Calculated properties

Compound; Space group; Theory; Bipolar energy splitting [eV]
Na2CoSe2; Ibam; r²SCAN; 0.00
CoFe3Al2O8; C2221, orthorhombic; r2SCAN+U; 1.44
Li3Co2RuO6; C2/m, monoclinic; r2SCAN+U; 0.00
Co2MnFe2SnO8; C2/m; r2SCAN+U; 0.74
Mn12F23; Imm2; r2SCAN+U+rVV10; 1.23
chromium ferrite; Imma, orthorhombic; r2SCAN+U; 0.69
spinel CoFe2O4; Fd-3m; r2SCAN+U; 0.84
Na2CuCoF6; P1, triclinic; r²SCAN; 0.33